First-principles data

pristine (-111) facet of m-HfO2, N atom (in C6H4N3; bonded to N and C) of reacted benzotriazole (split into C6H4N3 (on Hf) and H (on O)), surface coverage 0.76 nm⁻² | HSE06 ΔSCF on r2SCAN+rVV10 geometries (remark: not checked against measurements; other products may be lower) | core-level N 1s binding-energy shift (relative to N bonded to N and C in gaseous benzotriazole) -1.01 eV
β-Si3N4(0001) termination carrying 6.0 OH + 6.0 NH per nm², N atom (in C10H31N5Ta, which has no bond to the surface; bonded to 2 C and Ta; one of 4 alike) of reacted Ta(NMe2)5 (turned into C10H31N5Ta (with H from the slab, with no bond to the surface)), surface coverage 0.67 nm⁻² | r2SCAN ΔSCF on r2SCAN+rVV10 geometries (remark: not checked against measurements; the surface is metastable, as it has a lower form; other products may be lower) | core-level N 1s binding-energy shift relative to N bonded to 2 C and Ta in gaseous Ta(NMe2)5, a mean over 5 such atoms 1.61 eV | N 1s ΔE_i, initial-state part, relative to N bonded to 2 C and Ta in gaseous Ta(NMe2)5, averaged over 5 such atoms 2.31 eV | final-state (screening) part of the N 1s shift relative to N bonded to 2 C and Ta in gaseous Ta(NMe2)5, a mean over 5 such atoms -0.70 eV
wurtzite AlN (space group P6_3mc), nearest-neighbor Zr_Al–Ca_Al pair, charge 0, atom: N with 2 Al at 1.85 Å, 1 Zr at 2.00 Å and 1 Ca at 2.23 Å, 2.0 Å from the defect | HSE06 ΔSCF on r2SCAN geometries (remark: such values missed their lab check) | N 1s binding energy shift with respect to the pristine bulk -0.52 eV
α-cristobalite SiO2(101) surface with 4.9 single silanol groups per nm², N atom (in C6H17N3Zr; bonded to 2 C and Zr; N-C 1.44 to 1.45 Å, N-Zr 2.04 Å; one of 2 alike) of the adsorbed product of the step O-Zr(NMe2)3* + H → O-Zr(NMe2)2(NMeCH2)* + H2 (earlier: Zr(NMe2)4 binds at O-H and loses NMe2 as HNMe2), surface coverage 0.61 nm⁻² | PBEsol ΔSCF on r2SCAN+rVV10 geometries (remark: not checked against measurements; the product may have lower forms) | N 1s XPS chemical shift referenced to nitrogen bonded to 2 C and Zr in gaseous tetrakis(dimethylamido)zirconium(IV) 0.27 eV
amorphous Al2O3 surface at a coverage of 7.2 OH per nm², N atom (bonded to 2 C and Mo) of intact adsorbed Mo(NtBu)2(NMe2)2, surface coverage 0.45 nm⁻² | HSE06 ΔSCF on r2SCAN+rVV10 geometries (remark: not checked against measurements; one small patch, and a learned potential made the glass; the surface is metastable, as it has a lower form; at best metastable, as a reacted form is lower; a bond of the surface opens) | N 1s CLS relative to N bonded to 2 C and one Mo in free bis(tert-butylimido)bis(dimethylamido)molybdenum 0.56 eV